Computed values

compound, symmetry, case, functional, strain component in the direction normal to (10-10) [%]
BaZrN2, "R-3m, rhombohedral", under biaxial strain of -1.6% in the (10-10) plane, DFT-r2SCAN, 0.912